Calculated properties

a mean-field microkinetic model on optB88-vdW//rev-vdW-DF2 (worse than guessing on published processes) run on thermal ALD of Mo on Mo(110) from Mo(PhEt)2, then NH3, then H2, doses: 10 Pa for 2 s then 100 Pa for 10 s then 100 Pa for 10 s, with 5 s purges, PhEt: ethylbenzene (remark: this model missed its lab check; the model has no sink for the precursor's carbon, so any that stays limits growth; no growth of Mo, with solid MoC favoured; that may be false, as this functional puts deposition too far uphill) finished: net Mo gain per ALD cycle at a substrate temperature of 300 °C = 0.0080 atoms/nm²